BaAl2ZrO6 (P2_1/c, no. 14), under biaxial strain of +2.4% in the (001) plane, other dimensions fixed by PBEsol (remark: doubtful) -> harmonic average of the effective mass of holes over crystal directions 1.721 m₀
Be2Ge2P3Bi (C2, no. 5) by r2SCAN -> harmonic average of the effective mass of holes over crystal directions 0.196 m₀, G_VRH 57.29 GPa, Hill-averaged Young's modulus 137.8 GPa, ν_VRH 0.203, polycrystalline longitudinal sound velocity 5.598 km s⁻¹
In2Ga4Te3S3 (Cm, no. 8) by LDA (remark: doubtful) -> harmonic average of the effective mass of holes over crystal directions 0.469 m₀
C14H12Ag2F6N4O4 (P-1) by rVV10 (remark: doubtful) -> harmonic average of the effective mass of holes over crystal directions 2.826 m₀
C32H22O2 (P2_1/c, no. 14) by TASK -> harmonic average of the effective mass of holes over crystal directions 1.059 m₀
CeNF (R-3m, no. 166) by PBEsol -> harmonic average of the effective mass of holes over crystal directions 1.476 m₀
Cd4MgSe5 (I-4) by mBJ -> harmonic average of the effective mass of holes over crystal directions 0.472 m₀
C7BrF4N (Pna2_1, no. 33), under an applied pressure of 3 GPa by LDA -> harmonic average of the effective mass of holes over crystal directions 2.625 m₀
Sr2Sc2O5 (P4/mmm), -3% uniaxial strain along [100] by mBJ (remark: doubtful) -> harmonic average of the effective mass of holes over crystal directions 1.354 m₀
sulfurous anhydride (SO2) (Aea2, no. 41) by LDA+SOC -> harmonic average of the effective mass of holes over crystal directions 1.775 m₀
C20H14N4 (P-1, no. 2), under an applied pressure of 1.5 GPa by rVV10 -> harmonic average of the effective mass of holes over crystal directions 1.764 m₀
Au4CoSn2S7 (C2, no. 5) by WC (remark: not the ground state; doubtful: the result may owe much to the strain of another method's geometry) -> harmonic average of the effective mass of holes over crystal directions 4.904 m₀